Formula; System; Theory; Remark; Result
hydroxylated monoclinic HfO2(-111), with 2.3 terminal OH and 2.3 bridging OH per nm²; "surface Hf atom (bonded to 6 O, and to C of the adsorbate; 1.5 Å below the adsorbate-free surface's top heavy atom; one of 2 alike) beside intact adsorbed MgCp2, coverage 0.76 per nm²"; r²SCAN ΔSCF on r²SCAN+rVV10 geometries; "its lab check passed, but had no case like this; partly dissociated, with a bond stretched by over 18%; less sure for a transition metal in a compound"; "Hf 4f7/2 relative binding energy (substrate line set to zero) 0.00 eV; ΔBE_initial(Hf 4f7/2) vs. substrate peak 0.11 eV; Hf 4f7/2 XPS shift due to final-state effects, measured from the substrate's own peak -0.11 eV"
SiO2 (amorphous, 4.1 surface OH per nm²); Hf atom (bonded to 4 I, and to 2 O of the surface) of intact adsorbed HfI4, coverage 0.69 per nm²; HSE06 ΔSCF on r²SCAN+rVV10 geometries; "not checked against measurements; one small patch, and a learned potential made the glass; the surface is metastable, as it has a lower form; less sure for a transition metal in a compound"; Hf 4f7/2 core-level shift with respect to Hf bound to 4 I atoms in gaseous HfI4 -0.94 eV